DFT results

Ir substituting for Hg in cinnabar-type HgSe (P3221) (1 in 12) was studied in HSE06+D3(BJ), where its theoretical occupied-unoccupied gap equals 0.000 eV.
Within rev-vdW-DF2, a lutetium-for-yttrium substitution (14-fold site) in Y$_{6}$PdIn$_{2}$ (P-62m) (site fraction 1/18) is found to have a density of electronic states g(E) within roughly 0.4 eV on either side of the Fermi level of 1.398 states/eV per atom.
Mo$_{4}$Al$_{3}$ (I4/mmm) was studied in r2SCAN, where its lattice parameter a equals 3.232 angstrom and its c-axis lattice parameter equals 20.51 angstrom.
VPd$_{3}$Cu$_{2}$ (P4/mmm) was studied in LDA, where its density of electronic states g(E) within roughly 0.2 eV on either side of the Fermi level equals 0.811 states/eV per atom.
Within PBEsol, the (001) face of Ti$_{2}$NbGe$_{6}$ (C222) (6.7 Å thick layer) is found to have a density of electronic states g(E) within roughly 0.2 eV on either side of the Fermi level of 1.060 states/eV per atom.
V$_{4}$SO$_{7}$ (Imm2) (near configuration) was studied in r2SCAN, where its density of electronic states g(E) within roughly 0.4 eV on either side of the Fermi level equals 0.357 states/eV per atom, its spin polarization near the Fermi level equals 86.59 %, its total spin magnetic moment of the cell equals 6.003 Bohr magnetons, its highest spin magnetic moment among all atomic sites equals 1.642 Bohr magnetons and its pair interaction energy E$_{int}$ (negative values indicate attraction) equals 1.224 eV.
A neutral gallium vacancy (site 1 of 2) in In$_{3}$GaTe$_{2}$Se$_{2}$ (P3m1) (vs. pure elements, 48 atoms/cell) was studied in MACE-MPA-0+D3(BJ) (machine-learned potential), where its formation energy E$_{f}$ equals 2.30 eV.
Within HISS, a neutral aluminum-on-gallium antisite in ordered YGa$_{1.5}$Al$_{1.5}$ (R-3m) (cell size N$_{atoms}$ = 32) is found to have a density of electronic states g(E) within roughly 0.4 eV on either side of the Fermi level of 0.284 states/eV per atom.
The (100) face of Ca$_{2}$AlF$_{8}$ (C2/m) (4.4 Å thick layer) was studied in r2SCAN (remark: doubtful: the average over energy may be far from the value at the Fermi level itself, and can even change the other way), where its density of electronic states g(E) within roughly 0.2 eV on either side of the Fermi level equals 0.538 states/eV per atom.
FeSi-type PdAl was studied in LDA, where its density of electronic states g(E) within roughly 0.4 eV on either side of the Fermi level equals 0.275 states/eV per atom.
Within PBEsol, Co$_{3}$GaAl$_{2}$In (C2/m) is found to have a formation enthalpy of -0.25 eV atom⁻¹.
Within HSE06, the (100) face of BaRhPdSb$_{2}$ (P4/nmm) (7.0 Å thick layer) is found to have a work function of 3.64 eV.